Simulation summary

Q: What does MACE-MPA-0+D3(BJ) (machine-learned potential) give for the (11-20) surface of Al3PAs2 (P3m1) (6.0 Å film)?
A: The surface energy is 0.93 J/m².

Task: estimate the vdW-DF result for a neutral missing zirconium atom (v$_{Zr}$) in ZrCaO$_3$ (#156) (under +2% of biaxial strain in the (0001) plane (on the ordered crystal's own axes), 30-atom cell, from the pure elements) (remark: doubtful: it includes the strain energy of another functional's geometry).
Answer: defect formation energy 12.46 eV

Q: What does DFT-LDA give for Ag$_3$Ca$_3$AsP$_2$ (#190) (remark: doubtful: it includes the strain energy of another functional's geometry)?
A: The energy of formation is -0.85 eV per atom.

Q: What does GGA-PBE give for Ga5AlP5N (Cm) (remark: doubtful: the gap is so narrow that the bands may be inverted)?
A: The hole mass (harmonic mean over directions) is 0.219 m_e.

Task: estimate the CHGNet 0.3.0+D3(BJ) (machine-learned potential) result for an isolated sheet of GaS (#166) (1 layer).
Answer: cleavage energy 0.38 J/m²

Q: What does r²SCAN0 give for InAlYN$_3$ (#156)?
A: The computed band gap is 3.71 eV.

Task: estimate the DFT-LDA result for a (11$\bar{2}$0)-oriented surface of AgCo (#187) (9.3 Å film).
Answer: work function 4.35 eV

Q: What does MACE-MPA-0 (machine-learned potential) give for BPSO3 (P1)?
A: The transverse speed of sound in a polycrystal is 4.465 km/s and the elastic Debye temperature is 614.3 K.

Task: estimate the PBEsol0 result for the (11-20) surface of GaAl4PAs4 (R3m) (4.0 Å film).
Answer: ionization potential 6.48 eV

Task: estimate the r²SCAN+rVV10 result for a (001)-oriented surface of η-Sn$_4$Au (#68) (9.8 Å film).
Answer: work function 4.50 eV

Task: estimate the r²SCAN result for a molybdenum substitutional on tungsten (Mo$_{W}$) in W$_2$B (#140) (1 in 16).
Answer: lattice constant a 5.562 Å, lattice constant c 4.755 Å, mean distance from the doped site to its 15 nearest neighbours 2.761 Å and change in volume per atom -0.052 %

Task: estimate the GGA-PBEsol result for a (100)-oriented surface of Ni$_3$Fe$_2$ (#12) (3.6 Å film).
Answer: work function 4.72 eV

Q: What does SCAN give for brucite (MgH$_2$O$_2$)?
A: The mean electron mass is 0.45 electron masses.

Q: What does AM05 give for BiSn$_2$Cu$_3$ (#164)?
A: The density of states within about 0.4 eV of the Fermi level is 0.400 states/eV per atom.

Q: What does r²SCAN give for a (001)-oriented surface of Pb$_3$Se$_2$Te (#71) (6.6 Å film)?
A: The surface energy is 0.61 J/m².

Q: What does r²SCAN give for ordered In$_{0.25}$Ga$_{0.75}$As (#38)?
A: The lattice constant a is 4.082 Å, the lattice constant b is 8.176 Å, the lattice constant c is 11.58 Å, the density is 5.359 g/cm³, the mean distance to the nearest neighbour is 2.476 Å and the mean distance from Ga to its 4 nearest neighbours is 2.477 Å.